CeSi (Pnma): theory against experiment

### Band gap
| source | value | notes |
|---|---|---|
| r2SCAN meta-GGA | 0.00 eV | calculated |
| MS0 | 0.00 eV | calculated |
| r2SCAN+SOC | 0.00 eV | calculated |
| rMS-RPBEl | 0.00 eV | calculated |
| PBEsol+SOC | 0.00 eV | calculated |
| DFT (PBE) | 0.00 eV | calculated |
| r2SCAN+rVV10 | 0.00 eV | calculated |
| HSE06 hybrid DFT | 0.00 eV | calculated |
| DFT (PBEsol) | 0.00 eV | calculated |
| expt. | 0 eV | FeB type, a metal, no gap |